DFT results

According to HSE06 band edges on the r²SCAN+rVV10 line-up, an orthorhombic (Pca2_1) Hf0.5Zr0.5O2(001) ferroelectric capacitor with Ti-terminated TiN(111) electrodes at zero bias (8 cation planes thick, ordered alloy, rock-salt TiN strained to fit the film, abrupt single-domain model, polarization counted from cubic fluorite, with 1 O removed for each outermost cation at its top interface, polarized away from the top interface) (remark: this method missed its lab check; the film became distorted at an interface) has an electron barrier (interface that the polarization points away from) of 1.52 eV, an electron barrier (interface that the polarization points toward) of 0.94 eV, a hole barrier (interface that the polarization points away from) of 4.22 eV and a hole barrier (interface that the polarization points toward) of 4.80 eV. According to HSE06 band edges on the r²SCAN+rVV10 line-up, a short-circuited capacitor of tetragonal P4mm BaTiO3(001) with Co-terminated CoAl(001) electrodes (16 cation planes thick, ending in TiO2 below and BaO above, CsCl-type CoAl strained to fit the film, abrupt single-domain model, polarized toward the top interface) (remark: this method missed its lab check; carriers spilled into the film in r2SCAN+rVV10, so barriers and fields reflect a pinned band edge, not the interface) has an electron barrier (interface that the polarization points away from) of 0.87 eV, an electron barrier (interface that the polarization points toward) of 0.18 eV, a hole barrier (interface that the polarization points away from) of 2.45 eV and a hole barrier (interface that the polarization points toward) of 3.13 eV. According to r²SCAN+rVV10, a slab of hexagonal wurtzite GaN(0001) in contact on both sides with the (0001) surface of short-circuited hafnium electrodes (8 cation planes thick, hcp Hf strained to fit the film, single domain) (remark: the same calculation in HSE06 missed its lab check; an interface reacted; in GaN, electron barriers came out too high and hole barriers too low) has an electron barrier (interface that the polarization points away from) of 0.48 eV, an electron barrier (interface that the polarization points toward) of 1.74 eV, a hole barrier (interface that the polarization points away from) of 1.82 eV and a hole barrier (interface that the polarization points toward) of 0.55 eV. At the r²SCAN+rVV10 level, a wurtzite ZnO(0001) capacitor with short-circuited Pd(111) electrodes (8 cation planes thick, fcc Pd strained to fit the film, abrupt single-domain model) (remark: the same calculation in HSE06 missed its lab check; sensitive to spin; a band edge is near the Fermi level in r2SCAN+rVV10, so carriers may spill into the film) shows an electron barrier (interface that the polarization points away from) of 0.15 eV, an electron barrier (interface that the polarization points toward) of 0.27 eV, a hole barrier (interface that the polarization points away from) of 1.04 eV and a hole barrier (interface that the polarization points toward) of 0.91 eV. According to RPBE on r²SCAN+rVV10 geometries, a shorted capacitor of polar (Pca21) Hf0.5Zr0.5O2 (111) between Ru(0001) electrodes (6 cation planes thick, ordered alloy, hcp Ru strained to fit the film, abrupt single-domain model, polarization counted from cubic fluorite, with 1 O removed for each outermost cation at its top interface, polarized toward the top interface) (remark: the same calculation in HSE06 missed its lab check) has an electron barrier (interface that the polarization points away from) of 1.53 eV, an electron barrier (interface that the polarization points toward) of 1.28 eV, a hole barrier (interface that the polarization points away from) of 2.59 eV and a hole barrier (interface that the polarization points toward) of 2.84 eV. At the RPBE on r²SCAN+rVV10 geometries level, a shorted BaTiO3 FeCAP (P4mm phase, (001) orientation) with SrO-terminated SrRuO3(001) on both sides (25 cation planes thick, ending in TiO2, cubic perovskite SrRuO3 strained to fit the film, abrupt single-domain model) (remark: the same calculation in HSE06 missed its lab check; a band edge is near the Fermi level in r2SCAN+rVV10, so carriers may spill into the film) shows an electron barrier (interface that the polarization points away from) of 0.95 eV, an electron barrier (interface that the polarization points toward) of 0.11 eV, a hole barrier (interface that the polarization points away from) of 0.95 eV and a hole barrier (interface that the polarization points toward) of 1.78 eV. At the RPBE on r²SCAN+rVV10 geometries level, a wurtzite GaN(0001) capacitor with short-circuited Ir(111) electrodes (8 cation planes thick, fcc Ir strained to fit the film, abrupt single-domain model) (remark: the same calculation in HSE06 missed its lab check; in GaN, electron barriers came out too high and hole barriers too low) shows an electron barrier (interface that the polarization points away from) of 0.87 eV, an electron barrier (interface that the polarization points toward) of 1.41 eV, a hole barrier (interface that the polarization points away from) of 1.15 eV and a hole barrier (interface that the polarization points toward) of 0.60 eV. At the PBEsol on r²SCAN+rVV10 geometries level, a shorted capacitor of tetragonal (P4mm) PbTiO3 (001) between SrO-ended SrRuO3(001) electrodes (17 cation planes thick, ending in TiO2, cubic perovskite SrRuO3 strained to fit the film, abrupt single-domain model, with Sn in place of all the outermost cations at its top interface, polarized toward the top interface) (remark: the same calculation in HSE06 missed its lab check; sensitive to spin; a band edge is near the Fermi level in r2SCAN+rVV10, so carriers may spill into the film) shows an electron barrier (interface that the polarization points away from) of 0.98 eV, an electron barrier (interface that the polarization points toward) of -0.18 eV, a hole barrier (interface that the polarization points away from) of 0.58 eV and a hole barrier (interface that the polarization points toward) of 1.74 eV. According to HSE06 band edges on the r²SCAN+rVV10 line-up, a wurtzite Al0.67Sc0.33N (0001) film sandwiched between short-circuited RuO2-terminated SrRuO3(001) electrodes (8 cation planes thick, ordered alloy with zigzag chains of the rarer cation, cubic perovskite SrRuO3 strained to fit the film, single domain) (remark: this method missed its lab check; the electrode is strained by up to 6.2%; an electrode reconstructed; an interface reacted; a band edge is near the Fermi level in r2SCAN+rVV10, so carriers may spill into the film) has an electron barrier (interface that the polarization points away from) of 3.11 eV, an electron barrier (interface that the polarization points toward) of 1.77 eV, a hole barrier (interface that the polarization points away from) of 0.64 eV and a hole barrier (interface that the polarization points toward) of 1.97 eV. According to HSE06 band edges on the r²SCAN+rVV10 line-up, a wurtzite GaN(0001) capacitor with short-circuited Pd(111) electrodes (8 cation planes thick, fcc Pd strained to fit the film, abrupt single-domain model) (remark: this method missed its lab check; in GaN, electron barriers came out too high and hole barriers too low) has an electron barrier (interface that the polarization points away from) of 1.89 eV, an electron barrier (interface that the polarization points toward) of 1.67 eV, a hole barrier (interface that the polarization points away from) of 1.37 eV and a hole barrier (interface that the polarization points toward) of 1.59 eV. At the PBEsol with a finer k-mesh on r²SCAN+rVV10 geometries level, a wurtzite Al0.67Sc0.33N(0001) capacitor with short-circuited Al(111) electrodes (8 cation planes thick, ordered alloy with zigzag chains of the rarer cation, fcc Al strained to fit the film, abrupt single-domain model, with 1/3 N removed for each outermost cation at its top interface, polarized away from the top interface) (remark: the same calculation in HSE06 missed its lab check) shows an electron barrier (interface that the polarization points away from) of 0.54 eV, an electron barrier (interface that the polarization points toward) of 0.85 eV, a hole barrier (interface that the polarization points away from) of 2.28 eV and a hole barrier (interface that the polarization points toward) of 1.97 eV. According to RPBE on r²SCAN+rVV10 geometries, a wurtzite Al0.75Sc0.25N(0001) film sandwiched between Si-terminated CoSi2(111) electrodes under short-circuit conditions (8 cation planes thick, ordered alloy with zigzag chains of the rarer cation, fluorite-type CoSi2 strained to fit the film, abrupt single-domain model) (remark: the same calculation in HSE06 missed its lab check; an electrode reconstructed) has an electron barrier (interface that the polarization points away from) of 1.27 eV, an electron barrier (interface that the polarization points toward) of 1.72 eV, a hole barrier (interface that the polarization points away from) of 2.48 eV and a hole barrier (interface that the polarization points toward) of 2.03 eV. At the r²SCAN+rVV10 level, a wurtzite Al0.67Sc0.33N(0001) capacitor with short-circuited Pt(111) electrodes (8 cation planes thick, ordered alloy with zigzag chains of the rarer cation, fcc Pt strained to fit the film, abrupt single-domain model, with 1/3 N removed for each outermost cation at its top interface, polarized toward the top interface) (remark: the same calculation in HSE06 missed its lab check) shows an electron barrier (interface that the polarization points away from) of 1.65 eV, an electron barrier (interface that the polarization points toward) of 0.32 eV, a hole barrier (interface that the polarization points away from) of 1.29 eV and a hole barrier (interface that the polarization points toward) of 2.62 eV. According to HSE06 band edges on the r²SCAN+rVV10 line-up, tetragonal (P4mm) PbTiO3(001) sandwiched between short-circuited Pt(001) electrodes (17 cation planes thick, ending in TiO2, fcc Pt strained to fit the film, abrupt single-domain model, with Nb in place of all the outermost cations at its top interface, polarized toward the top interface) (remark: this method missed its lab check) has an electron barrier (interface that the polarization points away from) of 1.38 eV, an electron barrier (interface that the polarization points toward) of 1.24 eV, a hole barrier (interface that the polarization points away from) of 1.56 eV and a hole barrier (interface that the polarization points toward) of 1.70 eV. At the LDA on r²SCAN+rVV10 geometries level, a wurtzite Al0.67Sc0.33N(0001) capacitor with short-circuited Nb(110) electrodes (8 cation planes thick, ordered alloy with zigzag chains of the rarer cation, bcc Nb strained to fit the film, abrupt single-domain model) (remark: the same calculation in HSE06 missed its lab check; the electrode is strained by up to 5.1%) shows an electron barrier (interface that the polarization points away from) of 0.55 eV, an electron barrier (interface that the polarization points toward) of 0.62 eV, a hole barrier (interface that the polarization points away from) of 2.22 eV and a hole barrier (interface that the polarization points toward) of 2.15 eV. According to PBEsol on r²SCAN+rVV10 geometries, an MFM capacitor at V = 0 (film: Pca21 Hf0.5Zr0.5O2 (001), both electrodes: W (110)) (8 cation planes thick, ordered alloy, bcc W strained to fit the film, abrupt single-domain model, polarization counted from cubic fluorite, with La in place of all the outermost cations and 1/2 O removed for each outermost cation at its top interface, polarized toward the top interface) (remark: the same calculation in HSE06 missed its lab check) has an electron barrier (interface that the polarization points away from) of 1.25 eV, an electron barrier (interface that the polarization points toward) of 1.34 eV, a hole barrier (interface that the polarization points away from) of 2.77 eV and a hole barrier (interface that the polarization points toward) of 2.69 eV. At the r²SCAN+rVV10 level, a shorted capacitor of polar (Pca21) Hf0.5Zr0.5O2 (001) between Mo(110) electrodes (8 cation planes thick, ordered alloy, bcc Mo strained to fit the film, abrupt single-domain model, polarization counted from cubic fluorite, with 1/2 O removed and 1/2 F added for each outermost cation at its top interface, polarized toward the top interface) (remark: the same calculation in HSE06 missed its lab check) shows an electron barrier (interface that the polarization points away from) of 1.66 eV, an electron barrier (interface that the polarization points toward) of 1.52 eV, a hole barrier (interface that the polarization points away from) of 2.95 eV and a hole barrier (interface that the polarization points toward) of 3.08 eV. According to RPBE on r²SCAN+rVV10 geometries, a wurtzite Al0.75Sc0.25N(0001) film sandwiched between N-terminated TaN(111) electrodes under short-circuit conditions (8 cation planes thick, ordered alloy with zigzag chains of the rarer cation, rock-salt TaN strained to fit the film, abrupt single-domain model) (remark: the same calculation in HSE06 missed its lab check; an electrode reconstructed) has an electron barrier (interface that the polarization points away from) of 1.63 eV, an electron barrier (interface that the polarization points toward) of 2.02 eV, a hole barrier (interface that the polarization points away from) of 2.23 eV and a hole barrier (interface that the polarization points toward) of 1.84 eV. At the PBEsol with a finer k-mesh on r²SCAN+rVV10 geometries level, a short-circuited RhAl(110)/Hf0.5Zr0.5O2(001)/RhAl(110) capacitor with a ferroelectric Pca2_1 film (8 cation planes thick, ordered alloy, CsCl-type RhAl strained to fit the film, abrupt single-domain model, polarization counted from cubic fluorite) (remark: the same calculation in HSE06 missed its lab check) shows an electron barrier (interface that the polarization points away from) of 1.40 eV, an electron barrier (interface that the polarization points toward) of 1.73 eV, a hole barrier (interface that the polarization points away from) of 2.65 eV and a hole barrier (interface that the polarization points toward) of 2.33 eV. According to r²SCAN+rVV10, an MFM capacitor at V = 0 (film: Pca21 Hf0.5Zr0.5O2 (001), both electrodes: Zr (0001)) (8 cation planes thick, ordered alloy, hcp Zr strained to fit the film, abrupt single-domain model, polarization counted from cubic fluorite) (remark: the same calculation in HSE06 missed its lab check; the electrode is strained by up to 6.6%; an electrode reconstructed) has an electron barrier (interface that the polarization points away from) of 0.89 eV, an electron barrier (interface that the polarization points toward) of 1.34 eV, a hole barrier (interface that the polarization points away from) of 3.71 eV and a hole barrier (interface that the polarization points toward) of 3.27 eV. At the r²SCAN+rVV10 level, a wurtzite AlN(0001) capacitor with short-circuited Au(111) electrodes (8 cation planes thick, fcc Au strained to fit the film, abrupt single-domain model) (remark: the same calculation in HSE06 missed its lab check; the electrode is strained by up to 6.6%) shows an electron barrier (interface that the polarization points away from) of 4.10 eV, an electron barrier (interface that the polarization points toward) of 2.99 eV, a hole barrier (interface that the polarization points away from) of 0.80 eV and a hole barrier (interface that the polarization points toward) of 1.90 eV. At the RPBE on r²SCAN+rVV10 geometries level, a shorted capacitor of wurtzite AlN (0001) between Zr-ended ZrB2(0001) electrodes (8 cation planes thick, AlB2-type ZrB2 strained to fit the film, abrupt single-domain model) (remark: the same calculation in HSE06 missed its lab check) shows an electron barrier (interface that the polarization points away from) of 0.42 eV, an electron barrier (interface that the polarization points toward) of 2.48 eV, a hole barrier (interface that the polarization points away from) of 3.97 eV and a hole barrier (interface that the polarization points toward) of 1.91 eV. According to RPBE on r²SCAN+rVV10 geometries, a wurtzite ZnO(0001) film sandwiched between Si-terminated CoSi2(111) electrodes under short-circuit conditions (8 cation planes thick, fluorite-type CoSi2 strained to fit the film, abrupt single-domain model) (remark: the same calculation in HSE06 missed its lab check; an electrode reconstructed; carriers spilled into the film in r2SCAN+rVV10, so barriers and fields reflect a pinned band edge, not the interface) has an electron barrier (interface that the polarization points away from) of -1.12 eV, an electron barrier (interface that the polarization points toward) of -0.27 eV, a hole barrier (interface that the polarization points away from) of 2.03 eV and a hole barrier (interface that the polarization points toward) of 1.18 eV. At the PBEsol with a finer k-mesh on r²SCAN+rVV10 geometries level, a shorted metal-insulator-metal capacitor with IrAl(110) electrodes and a wurtzite AlN(0001) dielectric (8 cation planes thick, CsCl-type IrAl strained to fit the film, abrupt single-domain model) (remark: the same calculation in HSE06 missed its lab check; the electrode is strained by up to 5.8%; sensitive to the k-mesh) shows an electron barrier (interface that the polarization points away from) of 2.62 eV, an electron barrier (interface that the polarization points toward) of 2.56 eV, a hole barrier (interface that the polarization points away from) of 1.61 eV and a hole barrier (interface that the polarization points toward) of 1.66 eV.